DFT results

With GGA-PBEsol, we obtain for the Pt$_{\mathrm{Pd}}$ defect in B2 LiPd (site fraction 1/16) a density of states within about 0.4 eV of the Fermi level of 0.339 states/eV per atom. With PBE+D3(BJ), we obtain for ordered In$_{0.5}$Ga$_{0.5}$Se in R3m a volume of 26.8 Å³ per atom. With LDA, we obtain for CaZnCu$_{4}$ in P$\bar{6}$m2 a density of states within about 0.4 eV of the Fermi level of 0.404 states/eV per atom. Calculations on Pd$_{2}$Pt$_{4}$Ge$_{3}$(010) in Amm2 (17.3 Å slab) with GGA-PBE yield a surface energy of 1.29 J/m². Calculations on the V$_{\mathrm{Sn}}$ (q = 0) defect (site 3 of 3) in ordered Sn$_{0.375}$Si$_{0.125}$Ge$_{0.5}$ in P3m1 (32-atom supercell) with r2SCAN+rVV10 yield a density of states within about 0.4 eV of the Fermi level of 0.252 states/eV per atom. Calculations on ordered Ge$_{0.5}$Sn$_{0.5}$O$_{2}$(010) in Cmmm (9.8 Å slab) with GGA-PBE yield an electron affinity of 6.15 eV. Calculations on a (110)-cut slab of ScRu (~9 Å thick, outermost Sc replaced by Hf) with LDA (remark: doubtful: the average over energy may be far from the value at the Fermi level itself, and can even change the other way) yield a density of states within about 0.2 eV of the Fermi level of 0.949 states/eV per atom. Calculations on an isolated sheet of Bi$_{2}$InSbTe$_{6}$ with GGA-PBEsol (remark: doubtful) yield an ionization energy of 5.09 eV. With r²SCAN, we obtain for SrCo$_{2}$As$_{2}$(101) in I4/mmm (3.7 Å slab) a calculated band gap of 0.00 eV. Calculations on ordered BaZr$_{0.5}$Ti$_{0.5}$O$_{3}$ in P4/mmm with PET-MAD-S 1.6+D3(BJ) (machine-learned potential) yield an energy of mixing from BaTiO3 and BaZrO3 in the Pm-3m structure of 9.421 meV/atom. Calculations on rutile nickel fluoride(001) (7.7 Å slab) with WC (remark: doubtful) yield a work function of 4.88 eV. With HSE06+D3(BJ), we obtain for Al$_{2}$GaP$_{3}$ in Cmc2$_{1}$ a calculated band gap of 2.47 eV. With SevenNet-l3i5 (machine-learned potential), we obtain for Hf$_{6}$CoNi$_{3}$Si$_{6}$ in Cm a formation energy of -0.89 eV per atom. Calculations on the (11-20) surface of Ga3Al2P2As3 in R3m (6.0 Å film) with SevenNet-l3i5 (machine-learned potential) yield a surface energy of 0.71 J/m². With GGA-PBEsol, we obtain for PbSn$_{4}$Se$_{5}$ in I4/mmm a formation energy of -0.47 eV per atom. Calculations on the (110) face of rubidium bromide (RbBr) in Pm$\bar{3}$m (16.8 Å slab) with LDA yield an electron affinity of 1.72 eV. With GGA-PBEsol, we obtain for r-TiAl$_{2}$ a density of states within about 0.4 eV of the Fermi level of 0.439 states/eV per atom. With GGA-PBEsol, we obtain for the V$_{\mathrm{Ta}}$ (q = 0) defect in TaSiC$_{2}$ in P6$_{3}$mc (32-atom supercell) a mean outward shift of the defect site's first shell of neighbours of 0.073 Å and a largest shift of a host atom of 0.096 Å. With LDA, we obtain for the Al$_{\mathrm{Zn}}$ defect in ordered Mg$_{0.75}$Zn$_{0.25}$O in R$\bar{3}$m (x_Al = 16.7%) a lattice constant a of 2.968 Å, a lattice constant c of 57.87 Å, a mean distance from the doped site to its 6 nearest neighbours of 1.957 Å and a change in volume per atom of 0.878 %. With LDA, we obtain for silicon carbide (SiC) in P6$_{3}$/mmc a density of states within about 0.2 eV of the Fermi level of 0.119 states/eV per atom. With LDA, we obtain for orthorhombic barium chloride(010) (9.4 Å slab) an electron affinity of 2.08 eV. Calculations on the V$_{\mathrm{Sb}}$ (q = 0) defect (next to 4 Al) in InAl$_{2}$Sb$_{3}$ in P3m1 (24 atoms per supercell, pure elements as reference) with MACE-MPA-0 (machine-learned potential) yield a formation energy of 3.18 eV. With LAK, we obtain for the V$_{\mathrm{Sn}}$ (q = 0) defect (next to 3 S and 3 Te) in Sn$_{3}$STe$_{2}$ in P$\bar{3}$m1 (24 atoms per supercell, pure elements as reference) (remark: doubtful: it includes the strain energy of another functional's geometry) a formation energy of -0.70 eV. With GGA-PBEsol, we obtain for the In$_{\mathrm{Pt}}$ defect (site 1 of 3) in Y$_{3}$Pt$_{4}$ in R$\bar{3}$ (site fraction 1/16) a substitution energy of 2.08 eV.